- B$_2$Ge$_4$Ni$_9$ (space group I$\bar{4}$2m, tetragonal): DFT-r2SCAN volume 10.9 Å³ per atom
- Fe2Co3Ge (space group P-3m1): DFT-r2SCAN average energy of a set of vacancies 1.15 eV